r²SCAN+rVV10 gives the La₃C₂N₂(101̄) surface (C2/m) an electron work function of 2.4 eV.
GGA-PBE predicts that the C15 Al₂Ca(100) surface (Fd3̄m) has an electron work function of 3.3 eV.
GGA-PBE predicts that the Ru₂AcB₂(101) surface (Fddd) has an electron work function of 3.4 eV.
r2SCAN meta-GGA gives the NbAsSe₂(0001) surface (R3̄m) an electron work function of 5.6 eV.
GGA-PBE predicts that the fluorite-type Ga₂Au(111) surface has an electron work function of 4.2 eV.
r2SCAN meta-GGA gives the Ir₂ThSi₂(103) surface (I4/mmm) an electron work function of 4.0 eV.
r2SCAN meta-GGA predicts that the Rh₄BaLi(112̄0) surface (P6̄m2) has an electron work function of 2.8 eV.
GGA-PBE predicts that the (10-11) surface of BaAu (P63/mmc) has an electron work function of 2.9 eV.
r2SCAN meta-GGA predicts that the (001) surface of SrRh2Ge2 (I4/mmm) has an electron work function of 1.6 eV.
r2SCAN meta-GGA predicts that the AuScLa(001) surface (Pnma) has an electron work function of 2.8 eV.
r2SCAN meta-GGA gives the (100) surface of YRhSb (F-43m) an electron work function of 3.8 eV.
r2SCAN meta-GGA gives the NiAcGe₂(011) surface (Pmmn) (without spin polarization) an electron work function of 3.9 eV.